Simulation summary

Calculations on sodium tin bromide (NaSnBr3) in R-3 with r²SCAN+rVV10 yield a volumetric mass density of 3.89 g/cm³, an energy above the lowest-energy combination of other phases of 39 meV/atom and a cohesive energy (E_coh) of 2.99 eV atom⁻¹. Calculations on face-centered cubic actinium with DFT-r2SCAN yield a volumetric mass density of 8.15 g/cm³, an energy above the lowest-energy combination of other phases of 18 meV/atom, a cohesive energy (E_coh) of 3.52 eV atom⁻¹ and a total density of states (TDOS) at EF of 1.91 per eV per atom. Measurements on Ac (fcc, Fm-3m) find a density of 10.07 g/cm³ (298 K, X-ray). Calculations on Sr2NiTiO6 in Fm-3m with r²SCAN+U yield a volumetric mass density of 5.62 g/cm³. With DFT-r2SCAN, we obtain for BeSiN2 in P41212 a volumetric mass density of 3.12 g/cm³ and a cohesive energy (E_coh) of 5.88 eV atom⁻¹. As measured, BeSiN2 (wurtzite, P63mc) has a density of 3.12 g/cm³ (pycnometric).